First-principles data

α-iron(III) oxide, (01-12) surface plane by the study of adsorption in HSE06 (starting from r2SCAN's structures) → E_ad of H using HSE06 -0.73 eV